DFT results

At the DFT-LDA level, perovskite SrTiO3 with 4 Ca for Sr and 4 Hf for Ti in 8 formula units (one quasi-random cell, stress-free, space group P1, pseudocubic axes a ≤ b ≤ c) (remark: not checked against measurements; the perovskite cell's tilts and polarity may come from its cation order; omits the quantum motion that keeps real SrTiO3 non-polar; includes local shifts around the defects) shows a mean polar displacement of Ti along a of 0.019 Å, a mean polar displacement of Ti along b of 0.076 Å and a mean polar displacement of Ti along c of 0.029 Å.
At the DFT-LDA level, Sb-substituted TiO2 (rutile phase, 4 Sb replacing Ti, 1 Ti vacancy, 12 f.u. cell) (lowest arrangement found, stress-free, space group Pmm2, the ideal rutile cell's axes a ≤ b) (remark: not checked against measurements; the rutile cell can't hold a distortion that may lower it; undoped rutile TiO2 comes out much too soft; includes local shifts around the defects) shows a mean polar displacement of Ti along a of 0.000 Å, a mean polar displacement of Ti along b of 0.000 Å and a mean polar displacement of Ti along c of 0.041 Å.